Compound  Space group  Functional  Energy at which optical absorption first reaches 10 per micrometre [eV]  Reflectivity at 589 nm [%]  Refractive index at a wavelength of 589 nm  Optical constant k at λ = 589 nm  Refractive index at a wavelength of 193 nm  Optical constant k at λ = 193 nm
ordered CsTa0.25Nb0.75N2  P-4, tetragonal  r2SCAN meta-GGA  2.473  25.48  3.038  0.010  2.075  1.101